RPBE//r²SCAN+rVV10 predicts that the reaction MoO2Cl2 → MoO2Cl* + Cl* on clean NiSi(010) (Pnma setting, b the shortest axis) (simulation cell cross-section 1.13 nm²) (remark: r2SCAN+rVV10 missed its lab check on barriers; a higher saddle may lie on the way; a structure isn't fully relaxed; includes a rearrangement of the surface; its electronic state is in doubt; the adsorbed molecule has a nearly broken bond; the path was followed in a higher electronic state; the saddle may be that of another motion; the slab has a lower form) has an activation barrier (from the adsorbed state) of 1.21 eV.
RPBE//r²SCAN+rVV10 gives the reaction MoO2(acac)2 → MoO2(acac)* + acac* (MoO2(acac)2 = bis(acetylacetonato)dioxomolybdenum) on Pt(111) (clean surface) (simulation cell cross-section 1.67 nm²) (remark: not checked against measurements; a structure isn't fully relaxed; its electronic state is in doubt) a reaction energy (from the separated reactants to the adsorbed products) of 1.55 eV.
r²SCAN+rVV10 gives the reaction [C6H15O3Si]* + HfCp2Me2 → Me* + [C6H15O3Si]Hf(C5H5)2Me* (HfCp2Me2 = bis(cyclopentadienyl)dimethylhafnium) at a full inhibitor layer of trimethoxy(propyl)silane (bound by Si(nPr)(OMe)3 → SiC6H15O3* + ½ H2; 1.9 per nm²) on Ru(0001) (clean surface) (simulation cell cross-section 1.57 nm²) (remark: not checked against measurements; an unconfirmed saddle) a transition-state energy (relative to the separated reactants) of 0.64 eV and an activation barrier (from the adsorbed state) of 1.33 eV.
transition-state theory on r²SCAN+rVV10 gives the reaction [C8H18O3P]* + Mo(CO)6 → [C8H18O3P]Mo(CO)5* + CO at a full inhibitor layer of octylphosphonic acid (bound by OctPO3H2 → PC8H18O3* + ½ H2; 5.9 per nm²) on Mo(110) (clean surface) (at a gas pressure of 10 Pa, in a 1.54 nm² simulation cell) (remark: not checked against measurements; from a constrained structure, not a true saddle; the final products' energy is unknown; with estimated vibrations) a log10 of the net rate per site in s⁻¹, ignoring competing reactions (150 °C) of -138.7, a log10 of the net rate per site in s⁻¹, ignoring competing reactions (250 °C) of -112.9 and a log10 of the net rate per site in s⁻¹, ignoring competing reactions (350 °C) of -95.3.
transition-state theory on optB88-vdW//r²SCAN+rVV10 (no better than guessing on published processes) predicts that the initial uptake of bis(ethylbenzene)molybdenum with no inhibitor on bare Mo(110) vs. amorphous Al2O3 at an F density of 7.2 nm⁻² (under 10 Pa of precursor) (remark: r2SCAN+rVV10 missed its lab check on sticking probabilities; first steps on ideal surfaces, not a film's selectivity; one patch of a glass that a learned potential made; the limits are for a further step that takes 1 s or no time; the slab has a lower form; this approach missed its lab check on selectivity; uptake on Mo(110) may be too high; uptake on fluorinated Al2O3 is rough) has a lower limit of log10 of the uptake rate on Mo(110) over that on fluorinated Al2O3 (150 °C) of 0.0 and a upper limit of log10 of the uptake rate on Mo(110) over that on fluorinated Al2O3 (150 °C) of 15.7.
r²SCAN+rVV10 predicts that the reaction N-H* + Hf(NEtMe)4 → N-Hf(NEtMe)3* + HNEtMe (Hf(NEtMe)4 = tetrakis(ethylmethylamido)hafnium) on TiN(111) fully covered by NH groups sitting where the next N atoms would be (simulation cell cross-section 1.47 nm²) (remark: not checked against measurements) has a reaction energy (from the separated reactants to the separated products) of -1.56 eV.
transition-state theory on rev-vdW-DF2//r²SCAN+rVV10 predicts that the reaction Ru(tmm)(CO)3 → Ru(tmm)(CO)2* + CO (Ru(tmm)(CO)3 = tricarbonyl(trimethylenemethane)ruthenium) on α-cristobalite SiO2(101) with 4.9 single silanols per nm² (1.63 nm² cell, gas at 10 Pa) (remark: this method missed its lab check on sticking probabilities; a lower path may exist) has a log10 of the net rate per site in s⁻¹, ignoring competing reactions (150 °C) of -14.9, a log10 of the net rate per site in s⁻¹, ignoring competing reactions (250 °C) of -12.1, a log10 of the net rate per site in s⁻¹, ignoring competing reactions (350 °C) of -10.1 and a log10 of the net rate per site in s⁻¹, ignoring competing reactions (450 °C) of -8.7.
HSE06-D3(BJ)//r²SCAN+rVV10 gives the reaction [C4H9S]* + ZnEt2 → Et* + [C4H9S]ZnEt (ZnEt2 = diethylzinc) at a full inhibitor layer of butanethiol (bound by BuSH + OH* → C4H9S* + H2O; 3.3 per nm²) on amorphous HfO2 with 6.7×10¹⁴ OH/cm² (simulation cell cross-section 1.19 nm²) (remark: not checked against measurements; in the adsorbed product the ligand only bridges to the surface; one patch of a glass that a learned potential made) a reaction energy (from the separated reactants to the adsorbed products) of -0.20 eV.
ωB97M-V//r²SCAN+rVV10 gives the reaction Ru(chd)(CO)2* + H2 → Ru(chd)(CO)(H2)* + CO on product state of Ru(chd)(CO)3 → Ru(chd)(CO)2* + CO on amorphous Ta2O5 with 4.7 OH per nm² (simulation cell cross-section 1.27 nm²) (remark: not checked against measurements; one patch of a glass that a learned potential made; the ligand could probably leave far faster unaided; the precursor's own reaction is doubtful; the slab has a lower form) an activation barrier (from the adsorbed state) of 1.48 eV and a transition-state energy (relative to the separated reactants) of 1.37 eV.
HSE06-D3(BJ)//r²SCAN+rVV10 predicts that the reaction C5H13O2Si* + H2O → C5H14O3Si + H* at a full inhibitor layer of trimethoxy(propyl)silane (bound by Si(nPr)(OMe)3 + H* → SiC5H13O2* + CH4O; 2.0 per nm²) on amorphous WO3, OH coverage 4.1 nm⁻² (native WOx model) (simulation cell cross-section 1.46 nm²) (remark: r2SCAN+rVV10 missed its lab check on layers' densities and losses; one patch of a glass that a learned potential made) has an activation barrier (from the adsorbed state) of 1.06 eV, a transition-state energy (relative to the separated reactants) of 0.76 eV, a reaction energy (from the separated reactants to the adsorbed products) of -0.10 eV, a reaction energy (from the separated reactants to the separated products) of 1.11 eV and a desorption energy of the gaseous product of 1.21 eV.
r²SCAN+rVV10 gives tetrakis(dimethylamido)hafnium adsorbed on a full inhibitor layer of 1-hexene (bound by BuCHCH2 → C6H11* + ½ H2; 3.4 per nm²) on W(110) (clean surface) (simulation cell cross-section 1.48 nm²) (remark: not checked against measurements) a molecular adsorption energy (negative if bound) of -0.88 eV.
optB88-vdW//r²SCAN+rVV10 predicts that the reaction Si-H* + HfCp(NMe2)3 → Si-NMe2* + HfH(C5H5)(NMe2)2 (HfCp(NMe2)3 = (cyclopentadienyl)tris(dimethylamido)hafnium) on β-Si3N4(0001) surface terminated with 6.0 Si-H and 6.0 NH groups per nm² (simulation cell cross-section 1.50 nm²) (remark: not checked against measurements) has a reaction energy (from the separated reactants to the adsorbed products) of -0.77 eV, a reaction energy (from the separated reactants to the separated products) of 0.25 eV and a desorption energy of the gaseous product of 1.02 eV.
transition-state theory on r²SCAN+rVV10 gives the reaction HfCp(NMe2)3 → C11H22HfN3* + H* (by C-H scission; HfCp(NMe2)3 = (cyclopentadienyl)tris(dimethylamido)hafnium) at a full inhibitor layer of isopropanol (bound by iPrOH → C3H7O* + ½ H2; 3.4 per nm²) on bare Cu(111) (1.48 nm² cell, gas at 10 Pa) (remark: not checked against measurements; a product has no bond to the surface, and might desorb; the inhibitors move aside, over an unknown barrier; with estimated vibrations) a log10 of the reverse rate constant in s⁻¹ (250 °C) of 11.6.
optB88-vdW//r²SCAN+rVV10 predicts that the reaction O-H* + Ru(EtCp)2 → O-Ru(EtCp)* + EtCpH (Ru(EtCp)2 = bis(ethylcyclopentadienyl)ruthenium) at a full inhibitor layer of butylphosphonic acid (bound by BuPO3H2 → PC4H10O3* + H*; 2.8 per nm²) on wurtzite CoO(0001) with 5.7 bridging OH per nm² (a model of cobalt's native oxide) (1.40 nm² cell) (remark: not checked against measurements; other bonds change too; this method nearly closes the oxide's gap) has a reaction energy (from the separated reactants to the adsorbed products) of 1.00 eV.
transition-state theory on r²SCAN+rVV10 predicts that the reaction Ru(EtCp)2 → C14H17Ru* + H* (by C-H scission, on the surface's metal atoms; Ru(EtCp)2 = bis(ethylcyclopentadienyl)ruthenium) at a full inhibitor layer of aniline (bound by aniline + OH* → C6H6N* + H2O; 3.8 per nm²) on Ru(0001) surface covered by disordered RuO2 with 3.8 OH/nm² (Ru native-oxide model) (at a gas pressure of 10 Pa, in a 1.57 nm² simulation cell) (remark: not checked against measurements; from a constrained structure, not a true saddle; one patch of a glass that a learned potential made; other bonds change too; with estimated vibrations) has a log10 of the prefactor of the reaction from the adsorbed state in s⁻¹ (250 °C) of 13.5.
rev-vdW-DF2//r²SCAN+rVV10 gives an inhibitor layer of aniline (bound by aniline → C6H6N* + H*) on bare CoSi2(111), ending in a Si-Co-Si trilayer (1.10 nm² cell) (remark: r2SCAN+rVV10 missed its lab check on layers' densities and losses) a reaction energy per added molecule (from 0 to 0.9 per nm²) of -1.45 eV.
optB88-vdW//r²SCAN+rVV10 predicts that the reaction O-H* + Ru(EtCp)2 → O-Ru(EtCp)* + EtCpH (Ru(EtCp)2 = bis(ethylcyclopentadienyl)ruthenium) at a full inhibitor layer of (dimethylamino)trimethylsilane (bound by SiMe3(NMe2) + H* → SiC3H9* + C2H7N; 2.7 per nm²), less one molecule per cell, on amorphous MoO3 with 4.1 OH/nm² (model of the native oxide on Mo) (simulation cell cross-section 1.46 nm²) (remark: not checked against measurements; one patch of a glass that a learned potential made) has a reaction energy (from the separated reactants to the adsorbed products) of -0.56 eV and a reaction energy (from the separated reactants to the separated products) of 1.05 eV.
rev-vdW-DF2//r²SCAN+rVV10 predicts that the reaction Cl* + SiH3Cl → H* + SiH2Cl2 on Si0.5Ge0.5(100)-(2×1) slab with one Cl adsorbed on each atom of the surface dimers (simulation cell cross-section 1.22 nm²) (remark: not checked against measurements; one random arrangement of the alloy) has a reaction energy (from the separated reactants to the adsorbed products) of -0.08 eV, a reaction energy (from the separated reactants to the separated products) of -0.08 eV and a desorption energy of the gaseous product of 0.00 eV.
optB88-vdW//r²SCAN+rVV10 predicts that the reaction MoOCl4 → MoOCl3* + Cl* (opening one of the surface's Si-Si bonds) on H/Si(100)-(2×1) at one H per dimer atom (simulation cell cross-section 1.18 nm²) (remark: r2SCAN+rVV10 missed its lab check on barriers; a higher saddle may lie on the way; a spin crossing wasn't calculated; an electron probably moves on adsorption; an unconfirmed saddle; its electronic state is in doubt; the path was followed in a higher electronic state) has an activation barrier (from the adsorbed state) of 1.14 eV.
rev-vdW-DF2//r²SCAN+rVV10 predicts that the reaction Ru(tmm)(CO)3 → Ru(tmm)(CO)2* + CO (Ru(tmm)(CO)3 = tricarbonyl(trimethylenemethane)ruthenium) on hydroxylated hexagonal La2O3(0001), with 10.0 OH per nm² (1.20 nm² cell) (remark: r2SCAN+rVV10 missed its lab check on barriers; a lower path may exist; includes a rearrangement of the surface; other bonds change too; the slab has a lower form; the surface has many forms, and lower ones may exist) has an activation barrier (from the adsorbed state) of 1.60 eV.
optB88-vdW//r²SCAN+rVV10 gives the reaction Ru(EtCp)2 → Ru(EtCp)* + EtCp* (Ru(EtCp)2 = bis(ethylcyclopentadienyl)ruthenium) at a full inhibitor layer of (dimethylamino)trimethylsilane (bound by SiMe3(NMe2) → SiC5H14N* + ½ H2; 1.9 per nm²) on Ir(111) (clean surface) (simulation cell cross-section 1.59 nm²) (remark: not checked against measurements; the inhibitors move aside, over an unknown barrier) a reaction energy (from the separated reactants to the adsorbed products) of 1.59 eV.
HSE06-D3(BJ)//r²SCAN+rVV10 predicts that (1-ethyl-1,4-cyclohexadiene)(ethylbenzene)ruthenium adsorbed on bare amorphous Al2O3 (1.11 nm² cell) (remark: not checked against measurements; crowded by its periodic images; includes a rearrangement of the surface; one patch of a glass that a learned potential made) has a molecular adsorption energy (negative if bound) of -1.98 eV.